Formula	Space group	observed	Theory	Calculated bandgap [eV]
B2O3	Cc	B2O3 (amorphous): optical gap = 7.2 eV (UV absorption edge)	HSE06	7.19
Na2Bi2Fe3F17	P-1	-	r2SCAN+rVV10	2.44
Cu2ZnGeSe4	P-42m	Cu2ZnGeSe4 (phase not stated): band gap = 1.63 eV (direct)	HSEsol	0.25
LuAsO3	R-3	-	HSE06	4.51
RbNaPb2Se3	P-1	-	HSE06	1.69
Tl2CO3	C2/m	-	HSE06	3.60
NiF3	R-3	-	r2SCANh	1.93
TlLaO2	R-3m	-	HSE06	2.83
Hf3TiO8	I-42m	-	DD-r2SCANH with spin-orbit coupling	5.81
normal spinel Mg2TiO4	Fd-3m	-	HSE06	6.30
RbBaCuC4	I4mm	-	HSE06	3.36
Cs2AgBiCl6	P4/mmm	Cs2AgBiCl6 (elpasolite (double perovskite), Fm-3m): band gap = 2.77 eV (powder, indirect)	HSEsol	1.33
K2PtCl6-type Rb2HfCl6	-	-	HSE06	5.41
Li3CaMg2N3	P63/mmc	-	HSE06	3.31
LiYO2	R-3m	-	HSE06	6.06
ZnBe5N4	P63mc	-	HSE06	3.59